Computed values

| Crystal | Case | Functional | Remark | O 1s binding energy shift in the initial-state approximation, relative to the O mean in the pristine film [eV] | Initial-state O 1s core-level shift (CLS) from the same atom's binding energy in the pristine structure [eV] |
|---|---|---|---|---|---|
| amorphous InGaZnO4 (cooled at 3 K/ps) | O atom (bonded to 2 In, 1 Ga and 1 Zn; 3.48 Å from the defect) at an O vacancy holding one H (charge +1; as H on metal; the missing O was bonded to 2 Ga and 1 Zn; nearest metals Ga at 1.8 Å, Ga at 2.0 Å, Zn at 2.7 Å, Zn at 2.9 Å and Zn at 3.2 Å) | r2SCAN meta-GGA | not checked against measurements; a learned potential made the glass; without the cell's charged background, about 0.2 eV higher per unit of positive charge; with the core hole its sign may differ | 0.34 | -0.14 |